Simulation summary

r2SCAN predicts that the C-containing symmetric tilt CSL boundary Σ13 (431)[-111] in fcc-Cu (1.02 solute atoms/nm²) (remark: this method missed its lab check) has a solute segregation energy from its most stable site in bulk Cu to the most favourable segregation site (negative for exothermic segregation) of -0.85 eV.